r²SCAN+rVV10 predicts that monoclinic PbGe$_2$Cl$_6$ (space group C2/m, #12) (-3% [100] uniaxial strain) has a longest distance from Ge to its first shell of neighbours of 2.363 Å. PBEsol predicts that orthorhombic Ce$_3$Pt$_4$Ge$_2$Si$_2$ (space group Immm, #71) (P = 6 GPa) has a longest distance from Ge to its first shell of neighbours of 2.440 Å and a change in volume of -4.163 %. r2SCAN gives Ba3Ge2Si2 (space group Immm) (+1.5% biaxial strain in the (001) plane) a longest distance from Ge to its first shell of neighbours of 2.515 Å and a strain normal to the (001) plane of -0.698 %. r2SCAN gives post-perovskite magnesium metagermanate ((100) plane strained biaxially by -2%) a longest distance from Ge to its first shell of neighbours of 1.909 Å and a strain normal to the (100) plane of 0.532 %. HSE06 gives Ba4SnGe3O12 (space group P1) a longest distance from Ge to its first shell of neighbours of 1.825 Å. r2SCAN predicts that Ge5Si3C6 (space group Cm) (-2% biaxial strain in the (001) plane) has a longest distance from Ge to its first shell of neighbours of 2.046 Å and a strain normal to the (001) plane of 1.432 %. r2SCAN gives monoclinic PtNiGe$_2$ (space group Pm, #6) ((100) plane strained biaxially by +2.4%) a longest distance from Ge to its first shell of neighbours of 3.002 Å and a strain normal to the (100) plane of -2.557 %. r2SCAN predicts that monoclinic CoPtIr$_2$Ge$_2$Si$_6$ (space group Pm, #6) ((001) plane strained biaxially by -3%) has a longest distance from Ge to its first shell of neighbours of 3.169 Å and a strain normal to the (001) plane of 4.866 %.